{"compound": "AlGaB2Sb3As", "space_group": "Pm", "method": "DFT (PBEsol)", "G_Hill [GPa]": 47.82, "Young's modulus E in the Hill approximation [GPa]": 118.2, "Γ-point frequency of the computational cell's topmost phonon branch [1/cm]": 566.5, "alloy formation enthalpy from the Pm parent compounds AlB3Sb3As and AlGa3Sb3As [meV/atom]": 32.28, "Poisson's ratio (Hill)": 0.236, "empirically estimated Vickers hardness [GPa]": 7.221}
{"compound": "ZnSc2Nb3", "space_group": "#123", "method": "PET-OMat-S (machine-learned potential)", "G_Hill [GPa]": 21.99, "Young's modulus E in the Hill approximation [GPa]": 61.63, "c11 [GPa]": 148.1, "c12 [GPa]": 77.20, "c13 [GPa]": 77.06, "c33 [GPa]": 180.4}